Calculations on an O vacancy with added N near the interface of amorphous SiO2 on amorphous InGaZnO4 (model 2) (5.7 Å into the amorphous SiO2 from interface 1) with hybrid DFT (HSE06) (remark: one site in one model) yield a total spin magnetisation in charge state +1 of 2 μ_B, a shortest interatomic distance from the N atom to a bonded neighbour, Si, charge state +1 of 1.794 Å, a partial charge of the nitrogen atom from intrinsic atomic orbitals, charge state +1 of -0.34 e and a largest atomic Hirshfeld spin population, on N, charge state +1 of 1.54 μ_B.